| Crystal | Symmetry | Theory | Result |
|---|---|---|---|
| FeRh$_2$ | Cmmm, no. 65 | r2SCAN with spin–orbit coupling | magnetic anisotropy constant 0.067 MJ/m³; magnetic anisotropy energy 0.017 meV per magnetic atom |
| Fe(O$_2$)F$_2$ | P-1, no. 2 | r2SCAN+U+rVV10 | hole density of states mass 22 m_e; effective density of valence states at 300 K 2.6e+21 per cm³; distance to the next valence band of its spin 1.08 eV |